Compound & Space group & Case & Method & Remark & Result & measured \\
\hline
Ge2As2Te5 & P-3m1, no. 164 & -0.8% biaxial strain in the (0001) plane & rev-vdW-DF2 & - & strain energy 1.016 meV per atom; average in-plane stress (tensile positive) -0.740 GPa & - \\
Ge3Si3N8 & Pm & -1% uniaxial strain along [001] & DFT (PBE) & - & hole effective mass mh* harmonically averaged over directions 1.219 m_0 & - \\
TlAgSe2 & R-3m, no. 166 & - & PET-OMat-S (machine-learned potential) & - & lowest optical-branch frequency at the BZ center (negative for an imaginary mode) 56.73 1/cm & - \\
Al4Te2SeS & P3m1 & on the lattice of Ga4Te2SeS & PBE+D3(BJ) & - & mean nearest-neighbour distance 2.524 Å; average of the 4 shortest interatomic distances from the Al site 2.545 Å & - \\
MoWTe4 & P2_1/m, no. 11 & - & RPBE & - & density of states N(E) averaged over approximately EF ± 0.4 eV 0.301 states/eV per atom & - \\
cubic barium stannate & - & - & PBE0@PBE & - & calculated band gap 3.34 eV & band gap 3.1 eV (perovskite) \\
BaLaNi2O5 & P4/mmm & - & PBE+U & - & net spin moment 0.33 Bohr magnetons per atom & - \\
EuPbSiO4 & P212121 & - & PBE+U & - & net spin moment 1.00 Bohr magnetons per atom & - \\
ZrSi3O8 & Pm, no. 6 & - & DFT (PBEsol) & - & mass per unit volume 3.007 g/cc; mean nearest-neighbour distance 1.693 Å; lattice parameter along the a axis 5.578 Å; b-axis length 3.634 Å; lattice constant c 8.267 Å; conventional-cell β 90.00 ° & - \\
Al2SeS & - & 2D sheet & DFT (PBEsol) & doubtful & CBM depth below vacuum 4.04 eV & - \\
Zn4CdMg3Te8 & Pm, no. 6 & - & MACE-MPA-0 (machine-learned potential) & - & formation enthalpy -0.63 eV per atom & - \\
sulvanite-type copper niobium selenide & - & - & DFT (PBE) & - & lowest optical-branch frequency at the BZ center (negative for an imaginary mode) 72.16 1/cm; mean electronic dielectric constant ε∞ 7.213 & - \\